Simulation summary

Formula; System; Method; Remark; Isotropic ¹⁷O hyperfine coupling [MHz]; Principal ¹⁷O hyperfine value (smallest in size) [MHz]; Principal ¹⁷O hyperfine value (middle in size) [MHz]; Principal ¹⁷O hyperfine value (largest in size) [MHz]
InGaZnO4 quenched into the amorphous state at 3 K ps⁻¹; "O atom (neighbours Zn at 1.87 Å (which has 3 O), Ga at 1.94 Å (5 O), In at 2.16 Å (6 O), In at 2.56 Å (5 O); 2.57 Å from the defect) at an O vacancy (charge +1; the missing O was bonded to 2 In and 1 Zn; nearest metals Zn at 1.9 Å, In at 2.0 Å, In at 2.0 Å, Ga at 3.3 Å and Zn at 3.6 Å)"; r2SCAN meta-GGA; "not checked against measurements; a learned potential made the glass; this form is never the stable one in HSE06"; -48.6; -39.5; -39.9; -66.4